Computed values

[OFR2] Ir5W (Amm2, #38): density of states within about 0.2 eV of the Fermi level = 0.800 states/eV per atom
[N12] Ru3V (I4/mmm, #139), on the lattice of VNi3: density of states within about 0.2 eV of the Fermi level = 0.807 states/eV per atom, mean Fermi velocity = 5.723 10⁵ m/s
[r2SCAN meta-GGA] ZrFePb2O6 (Fm-3m): density of states within about 0.2 eV of the Fermi level = 0.482 states/eV per atom, spin polarisation near the Fermi level = -36.45 %, largest spin moment on one atom = 2.409 μB
[DFT (PBEsol)] Cd2CsNaSb2 (P-3m1, #164), +1.5% uniaxial strain along [1-100]: density of states within about 0.2 eV of the Fermi level = 0.077 states/eV per atom, energy relative to the unstrained cell = 0.982 meV/atom, uniaxial stress, positive in tension = 0.717 GPa
[r2SCAN meta-GGA] CHfMn (P-62m, #189), -0.8% biaxial strain in the (0001) plane: density of states within about 0.2 eV of the Fermi level = 0.473 states/eV per atom, energy relative to the unstrained cell = 2.892 meV/atom, mean in-plane stress, positive in tension = -5.042 GPa
[DFT (PBEsol)] Al2CuIr (Cmme, #67), at 6 GPa: density of states within about 0.2 eV of the Fermi level = 0.079 states/eV per atom
[rev-vdW-DF2] Mn4NbZr (F-43m, #216), spins parallel: density of states within about 0.2 eV of the Fermi level = 1.313 states/eV per atom, spin polarisation near the Fermi level = 11.36 %, largest spin moment on one atom = 0.748 μB
[r2SCAN meta-GGA] Ni4Ru3Al (Pmmm), +1.5% biaxial strain in the (001) plane, other dimensions held: density of states within about 0.2 eV of the Fermi level = 1.170 states/eV per atom, energy relative to the unstrained cell = 8.394 meV/atom, mean in-plane stress, positive in tension = 7.447 GPa